Computed values

Task: estimate the r²SCAN result for tetragonal ScAg$_{4}$ (space group I4/m).
Answer: incompressibility 103 GPa

Q: What does r²SCAN give for orthorhombic Ba$_{3}$Au$_{3}$Ga$_{2}$ (space group Cmcm)?
A: The real part ε$_{1}$ of the complex permittivity for 633 nm light is -3.6 and the imaginary part of the dielectric function at 633 nm is 14.